Calculated properties

Crystal & System & Method & Remark & Result \\
\hline
hydroxylated β-Ga$_{2}$O$_{3}$(010) (5.8 terminal + 5.8 bridging OH per nm²) with adsorbed HF & molecular adsorption, coverage 0.73 nm⁻² & ωB97M-V//r²SCAN+rVV10 & not checked against measurements; at best metastable, as a reacted form is lower in r2SCAN+rVV10 & adsorption energy (negative if bound) -0.74 eV \\
amorphous MoO$_{3}$ with 4.1 × 10¹⁴ OH/cm² (model of Mo native oxide) & reaction O-[C3H9Si]* + HfCl4 → O-HfCl3* + [C3H9Si]Cl at a full inhibitor layer of (dimethylamino)trimethylsilane (bound by SiMe3(NMe2) + H* → SiC3H9* + C2H7N; 2.7 per nm²), less one molecule per cell,, lateral cell area 1.46 nm², under 10 Pa of gas & transition-state theory on r²SCAN+rVV10 & not checked against measurements; one patch of a glass that a learned potential made; with estimated vibrations & log10 of the net rate per site in s⁻¹, ignoring competing reactions (150 °C) -9.3; log10 of the net rate per site in s⁻¹, ignoring competing reactions (250 °C) -7.0; log10 of the net rate per site in s⁻¹, ignoring competing reactions (350 °C) -5.9 \\
reaction Ta(CH3)3Cl2(g) + 6 SiH3Cl(g) → TaSi2(s) + 3 SiH2Cl2(g) + SiCl2(g) + 9/2 H2(g) + 3 CH4(g) & - & ωB97M-V with measured sublimation enthalpies and rev-vdW-DF2's formation energy of the solid & this method missed its lab check & reaction enthalpy at 298 K -3.21 eV \\
reaction Ni(CH2CHCH2)(Cp)* → Ni(CH2CHCH2)* + (Cp)* on Ni(111) & - & rev-vdW-DF2 & the saddle is mainly another motion than the bond's breaking & Ni-C distance in the transition state (breaking bond) 1.99 Å; magnitude of the transition state's imaginary frequency (rigid slab) 48 cm-1; net Bader charge on the adsorbate in the transition state -0.23 e; zero-point correction to the forward barrier -0.10 eV \\
orthorhombic (oIII, Pca2_1) Hf$_{0.5}$Zr$_{0.5}$O$_{2}$ with 4.69% of its oxygen sites left vacant without charge compensation & cell and ions relaxed to zero stress, single Hf$_{16}$Zr$_{16}$O$_{61}$ SQS cell, single-domain state, 1 along the long axis, 3 along P measured from the fluorite phase & DFT-LDA & not checked against measurements & piezoelectric constant d33 -6.1 pm/V; piezoelectric constant d31 0.1 pm/V; piezoelectric constant d32 -1.9 pm/V; piezoelectric constant d15 -1.4 pm/V; piezoelectric constant d24 8.1 pm/V; piezoelectric constant d33,f of a clamped film (along c) -6.82 pm/V \\
reaction H2* + Br* → HBr* + H* on Si-terminated hexagonal MoSi2(10-11) & - & harmonic transition-state theory on optB88-vdW//rev-vdW-DF2 & the same calculation in rev-vdW-DF2 missed its lab check on barriers; the surface itself rearranges; DFT didn't follow the whole path & log10 of the forward rate constant in s⁻¹ (200 °C, per site at unit coverages) -3.0; log10 of the forward rate constant in s⁻¹ (300 °C, per site at unit coverages) -0.8; log10 of the forward rate constant in s⁻¹ (400 °C, per site at unit coverages) 0.8 \\
clean Si0.75Ge0.25(001)-2×1 & band of the symmetric Si-H stretch of SiH3 bonded to Si (one mode per cell) at the reacting site after the step SiH4(g) → SiH3* + H* (at the two atoms of one dimer (bare Si and bare Si)), 2.4 nm² cell & r²SCAN+rVV10 & not checked against measurements; this method's intensities are noisy on Si and Ge, and weak ones by twofold or more; the product may have lower forms & infrared intensity (per cell, field normal to the surface) 5.7 km/mol \\
amorphous In-Ga-Zn oxide (In:Ga:Zn = 2:1:1) & Zn atom (neighbours O at 1.91, 1.93 and 1.99 Å; H at 1.66 Å; nearest metal Zn at 2.74 Å; 1.66 Å from the defect) at an O vacancy holding one H (charge -1; as H on metal; the missing O was bonded to 2 In and 2 Zn; nearest metals Zn at 1.5 Å, Zn at 2.1 Å, In at 2.5 Å, In at 2.5 Å and In at 2.9 Å) & LAK on r²SCAN geometries & such values missed their lab check; a learned potential made the glass; it may ionize in a larger cell; metals trap two of the electrons, and in HSE06 such forms are almost never as stable as charge +1; includes a lasting rearrangement of the glass; the sign means little, as η is near 1 & quadrupole coupling C_Q of ⁶⁷Zn 6.5 MHz; field-gradient asymmetry η 0.96 \\
ScCl + Cl⁻ channel of DEA to gaseous ScCl$_{2}$ & - & r²SCAN-D4//ωB97X-D3(BJ) & not checked against measurements; a ground state's spin is unsure & thermochemical threshold energy at 0 K 1.51 eV \\
vasilite (Pd$_{16}$S$_{7}$) & crystal structure from r2SCAN & r²SCAN + SOC + Boltzmann transport with a constant mean free path & the same calculation in r2SCAN missed its lab check & ordinary weak-field Hall coefficient at 295 K (negative if electron-like) 3.09 ×10⁻¹⁰ m³/C \\
c-Si & complex formed by the O interstitial and an Al substitutional, charge +1, atom: O with 1 Al at 1.79 Å and 2 Si at 1.81 Å, part of the defect & HSE06 ΔSCF on r²SCAN geometries & such values missed their lab check; one k-point can split like atoms by about 0.3 eV & core-level O 1s binding-energy shift (relative to interstitial O at charge 0) 1.71 eV \\
rearranged configuration of the OH-covered amorphous Al$_{2}$O$_{3}$ surface after exchange of 1.8 OH groups per nm² for Br & simulation cell with a 1.11 nm² cross-section parallel to the surface & r²SCAN+rVV10 & a rebuilt layer, which a real surface needn't reach; from a provisional projection; one patch of a glass that a learned potential made & mean ICOHP of the intact back bonds to O before the modification (surface Al bonded to 1 Br of the added atoms) -5.83 eV; mean ICOHP of the intact back bonds to O after the modification (surface Al bonded to 1 Br of the added atoms) -4.98 eV \\